a-Ba0.5Zn0.5O0.73N0.18 on a GaN substrate was studied in r²SCAN with hybrid band edges (remark: a learned potential made the glass; this method failed a lab check: barrier for electrons), where its electron barrier equals 0.304 eV.
Within r²SCAN with HSE06 band edges, TaMoN on Ge(001) (remark: this method failed its lab check) is found to have an electron barrier of 0.62 eV and a hole barrier of 0.04 eV.